First-principles data

Br$_6$Na$_2$SnTl (R3)
functional: r2SCAN+rVV10
hull distance: 88 meV/atom
cohesive energy E$_c$: 2.86 eV/atom
volumetric mass density: 4.38 g/cm3
E$_{form}$ (SOC): -1.140 eV/atom

Sc2ZrRu5Si2 (P4/mbm)
functional: r²SCAN
intensity reflection coefficient at 450 nm: 51 %
intensity reflection coefficient at 550 nm: 49 %
intensity reflection coefficient at 633 nm: 47 %
intensity reflection coefficient at 650 nm: 47 %